{"formula": "CO2 adsorbed on (112)-oriented, Si-terminated tetragonal MoSi2 after prior adsorption of 7.3 O atoms/nm²", "case": "lateral cell area: 1.24 nm²", "xc": "rev-vdW-DF2", "remark": "the surface itself rearranges; the layer rearranges into a lower form than its reference; the layer has a lower arrangement that the search missed; may include a further rebuilding of the surface", "total net Bader charge summed over the adsorbate atoms [e]": -1.76, "ΔΦ_ads [eV]": 0.24, "ω_max of the adsorbate (harmonic) [cm^-1]": 1306}
{"formula": "benzaldehyde adsorbed on α-cristobalite SiO2(101) with 2.4 OSiMe3 and 2.4 OH per nm²", "case": "not dissociated, surface concentration 0.61E14 cm-2", "xc": "r2SCAN+rVV10", "remark": "distant slab atoms move, so it may depend on the cell's size; one of several forms of this termination; at best metastable, as a reacted form is lower in r2SCAN+rVV10", "q_ads (Bader, net) [e]": 0.04, "vacuum energy level shift on adsorption [eV]": -0.42}